Simulation summary

Formula, Symmetry, Case, Theory, Result, experiment
AlPd6Hf, "Cmmm, #65", Cmmm ordering, mBEEF, DOS within ~0.4 eV of EF 0.483 states/eV per atom, -
Hg4PbS3Se2, "I4mm, #107", -, r²SCAN, D_calc 8.924 g/cm3; mean nearest-neighbor separation 2.682 Å; lattice parameter a 4.114 Å; c-axis length 27.79 Å; mean bond length between the Hg site and its 6 nearest neighbours 2.852 Å, -
Am, "I4/mmm, #139", -, PBEsol, lattice parameter a 3.387 Å; D_calc 17.43 g/cm3, "Am (α, P63/mmc): density = 13.67 g/cm³ (293 K)"
AlCu6Pt, "P-6m2, #187", -, r²SCAN, formation energy per atom -0.16 eV/atom, -